Simulation summary

| Compound | Symmetry | Theory | Remark | Result |
|---|---|---|---|---|
| Ba3CdN2O | P4/mmm, tetragonal | HSE06 | doubtful | hole mass (harmonic mean over directions) 0.621 m_e |
| GeInSSb | P3m1, trigonal | mBEEF | - | hole mass (harmonic mean over directions) 0.296 m_e |
| ordered InP0.8Sb0.2 | I-4, tetragonal | r2SCAN | - | hole mass (harmonic mean over directions) 0.137 m_e |
| calcium silver selenide CaAg2Se2 | P-3m1, trigonal | r2SCAN | - | hole mass (harmonic mean over directions) 0.631 m_e; shear modulus (Hill average) 24.33 GPa; Young's modulus (Hill average) 63.94 GPa; elastic constant C11 90.93 GPa; elastic constant C12 43.32 GPa |
| YGe2NbO8 | I-4m2 | r2SCAN | - | hole mass (harmonic mean over directions) 2.672 m_e |
| lanthanum indium telluride LaInTe2 | R3m, rhombohedral | PBEsol | - | hole mass (harmonic mean over directions) 0.231 m_e; shear modulus (Hill average) 12.98 GPa; Young's modulus (Hill average) 34.09 GPa; elastic constant C11 43.16 GPa; elastic constant C12 19.99 GPa |
| silver sodium tantalum oxide Ag2NaTa3O9 | P-3m1, trigonal | r2SCAN+D3(BJ)-ATM | - | hole mass (harmonic mean over directions) 1.750 m_e |
| strontium calcium iodide Sr2CaI6 | P-62m, hexagonal | AK13 | doubtful | hole mass (harmonic mean over directions) 4.212 m_e |
| InGaAl2P2Sb2 | Pm | r2SCAN | - | hole mass (harmonic mean over directions) 0.231 m_e; highest zone-centre vibration of the computed cell 432.8 cm⁻¹; energy of mixing from GaAlPSb and InAlPSb in the Pmc21 structure 11.13 meV/atom |
| LiAgCdSiSe3Te | P1 | optB88-vdW | - | hole mass (harmonic mean over directions) 0.893 m_e |
| KMg4Sb3 | P4/mmm | r2SCAN | - | hole mass (harmonic mean over directions) 0.488 m_e |
| ordered GaAlTe2.5S0.5 | Cm, monoclinic | LDA | - | hole mass (harmonic mean over directions) 0.366 m_e |
| barium cadmium oxide BaCd2O3 | P-3m1, trigonal | r2SCAN | doubtful | hole mass (harmonic mean over directions) 1.064 m_e |
| ordered Al2CS0.5Se0.5 | I-4, tetragonal | TM | - | hole mass (harmonic mean over directions) 0.461 m_e |
| AsB5P2Sb2 | C2, monoclinic | r2SCAN | - | hole mass (harmonic mean over directions) 0.258 m_e |
| copper niobium oxide CuNb3O8 | C2/c, monoclinic | r2SCAN | - | hole mass (harmonic mean over directions) 2.632 m_e |
| ordered Cd0.5Hg0.25Zn0.25Te | P3m1, trigonal | LDA | doubtful: the gap is so narrow that the bands may be inverted | hole mass (harmonic mean over directions) 0.073 m_e |
| yttrium lutetium tungsten oxide Y4Lu2WO12 | P-1, triclinic | PBEsol | doubtful | hole mass (harmonic mean over directions) 2.115 m_e |
| Cd2Sn2ZnSe5 | R3m | r2SCAN | - | hole mass (harmonic mean over directions) 0.847 m_e |
| YSc4InN6 | P3m1 | PBEsol | - | hole mass (harmonic mean over directions) 0.394 m_e; shear modulus (Hill average) 131.9 GPa; Young's modulus (Hill average) 323.9 GPa; elastic constant C11 391.9 GPa; elastic constant C12 108.3 GPa |
| Rb2MnCl5Br | I4mm | r2SCAN+rVV10 | doubtful | hole mass (harmonic mean over directions) 1.164 m_e |
| ordered ZrS0.5Se0.5Te | R3m, rhombohedral | PBEsol | doubtful: the gap is so narrow that the bands may be inverted | hole mass (harmonic mean over directions) 0.500 m_e |
| lithium lutetium tantalum oxide LiLu2TaO6 | P21/c, monoclinic | LDA | doubtful | hole mass (harmonic mean over directions) 2.785 m_e |
| BaMgBiF | P4/nmm | WC | - | hole mass (harmonic mean over directions) 0.317 m_e |